DFT results

compound  symmetry  case  method  calculated band gap [eV]  expt.
chalcopyrite GaCuSe2  -  -  DFT-HSE06  1.37  band gap 1.67 eV (chalcopyrite)
Cs3Br2I  P-3m1  on the lattice of Cs3Cl2I  TASK  6.80  -
InCl2I  C2/m  -  GW (G0W0@PBE)  4.47  -
LiYAuTl  F-43m  -  DFT-HSE06  0.16  -
TiAg3NaSe4  P-43m  -  DFT-HSE06  2.22  -
ordered H2Mg0.5Cd0.5O2  P1  -  DFT (LDA)  2.47  -
Rh2Al2Sn  P-3m1  on the lattice of Rh2In2Sn  DFT-r2SCAN  0.00  -
NbTi2  Fd-3m  on the lattice of NbV2  DFT (LDA)  0.00  unstrained NbTi2 (phase not stated): band gap 0 eV (a metal, no gap)